Simulation summary

* PdAu17In9 (I4mm): r2SCAN DOS within ~0.4 eV of EF 0.312 states/eV per atom
* Y4Zn3Al (R-3m), (10-10) surface plane, 7.2 Å thick film: LDA (remark: doubtful: it includes the strain energy of another functional's geometry) surface energy 1.56 J m-2
* Sc4Rh2NiGa (R-3m): PBEsol (remark: without LO-TO splitting) highest optical phonon frequency at Γ 257 cm⁻¹
* ScInO (R-3m), (10-11) surface, 11.8 Å film: PBEsol work function 3.50 eV
* Ba2OHI (C2/m), (100) surface, 6.1 Å film: LDA E_vac − E_CBM 2.24 eV
* Ge10Si3C3 (P3m1), neutral Ge vacancy (site 3 of 10), 48-atom cell, from the pure elements: PBEsol (remark: doubtful: a label or description may not fit the structure that was computed) E_f -0.28 eV
* CaPtSi (P213): SevenNet-l3i5 (machine-learned potential) bulk modulus B0 80 GPa
* Nb3V3CoRh (R3): PBEsol polycrystalline P-wave velocity 6.360 km/s, shear sound speed (polycrystalline) 3.329 km/s, Debye characteristic temperature from elastic data 455.1 K